Calculated properties

compound & space group & system & theory & remark & result \\
\hline
GaAl4N2P3 & I-4m2 & -0.8% biaxial strain in the (001) plane & r2SCAN & - & energy relative to the unstrained cell 1.135 meV/atom; mean in-plane stress, positive in tension -1.455 GPa \\
hexagonal HfWS2Te2 & P-6m2 & - & r²SCAN+rVV10 & without LO-TO splitting & highest zone-center phonon 377 cm⁻¹ \\
tetragonal La2ZnO4 & I4/mmm & - & BEEF-vdW & - & hole mass (harmonic mean over directions) 0.775 m_e; shear modulus (Hill average) 51.82 GPa; Young's modulus (Hill average) 135.7 GPa; elastic constant C11 199.4 GPa; elastic constant C12 144.9 GPa \\
CoAg5 & Cmmm & on the lattice of PtAg5 & PET-OMat-S (machine-learned potential) & without LO-TO splitting & highest zone-center phonon 160 cm⁻¹ \\
D022-MgAl3 & I4/mmm & - & HSE06 & - & lowest optical phonon at the zone centre (negative if imaginary) 179.2 cm⁻¹ \\
TiFe2Co2Au & Imm2 & -1% biaxial strain in the (001) plane & PBEsol+DMFT & - & largest lasting moment of a d shell in the paramagnet 1.779 μB; largest instantaneous moment of a d shell 2.333 μB \\
rhombohedral Ga2Al2P3Sb & R3m & +2.25% shear, axes [0001] and [1-100] & optB88-vdW & doubtful: the gap is so narrow that the bands may be crossed or inverted & computed smallest direct gap 0.061 eV \\
trigonal Ca2H3Cl & P-3m1 & - & AFQMC & - & cohesive energy 3.169 eV/atom \\
tetragonal Hf2Au3Rh & P4mm & - & OFR2 & - & formation energy -0.70 eV per atom \\
monoclinic La6P2Se3S & C2 & - & HSE06 & - & computed band gap 0.00 eV \\
trigonal Ba3S2Se & P-3m1 & - & PBEsol & - & volume 33.0 Å³ per atom \\
orthorhombic Cr5Cu & Cmmm & - & PBEsol & - & volume 11.2 Å³ per atom \\